Calculated properties

r²SCAN run on Ba₃FeSbO₇ [#63] finished: formation energy from the elements = -2.46 eV/atom
r2SCAN+rVV10 run on Sc4GeSe3 [I4/mmm] finished: formation energy from the elements = -1.69 eV/atom
r2SCAN+rVV10 run on CuTe2 [C2/m] finished: formation energy from the elements = -0.02 eV/atom
r2SCAN+rVV10 run on titanium telluride (Ti₅Te₈) [#12] finished: formation energy from the elements = -0.86 eV/atom
r²SCAN run on Ni2AlO4 [Fd-3m] finished: formation energy from the elements = -1.86 eV/atom
r²SCAN run on HfTaV₄ intermetallic [#216] finished: formation energy from the elements = -0.02 eV/atom
r²SCAN run on yttrium scandium oxide (YSc₃O₆) [#11] finished: formation energy from the elements = -3.82 eV/atom
r²SCAN run on CoPd8 [I4/mmm] finished: formation energy from the elements = -0.02 eV/atom
HSE06 run on zinc beryllium oxide (Zn₂BeO₃) [#44] finished: formation energy from the elements = -1.91 eV/atom
r²SCAN run on AuCu3-type YIn₃, spin-paired calculation finished: formation energy from the elements = -0.53 eV/atom
r²SCAN run on calcium cobalt chloride (Ca₂Co₂Cl) [#194] finished: formation energy from the elements = -0.78 eV/atom
r2SCANh run on ordered ZnSe₀.₂S₀.₈ [#119] finished: formation energy from the elements = -1.00 eV/atom